We ran r2SCAN on HSE06 geometries on a vacancy of O in monoclinic ZrO2 [P21/c] (charge +1, spin 1/2, on the O site with 3 Zr at a mean 2.09 Å, about C1 symmetry, nucleus: Zr with 6 O at 2.04 to 2.26 Å, 3.47 Å from the atom with the most spin) (remark: hardly checked against measurements for such a metal; the orbital term is left out, and may be large; the isotropic part lacks core polarization; in a test radical the isotropic part was over 25% off the all-electron value) and found that its ⁹¹Zr dipolar hyperfine term T (A∥ = a_iso + 2T) is -10.0 MHz.

When Fe_Hf in monoclinic HfZrO₄ [Pc, No. 7] (polar orthorhombic phase, Hf and Zr in alternate (001) planes, charge +2, spin 2, about C1 symmetry, nucleus: Zr with 7 O at 2.01 to 2.35 Å, 3.28 Å from the atom with the most spin) is calculated with HSE06 (remark: hardly checked against measurements for such a metal; a lower, rearranged state exists; the ground state is unsure; the isotropic part lacks core polarization), the ⁹¹Zr dipolar hyperfine term T (A∥ = a_iso + 2T) is -0.59 MHz.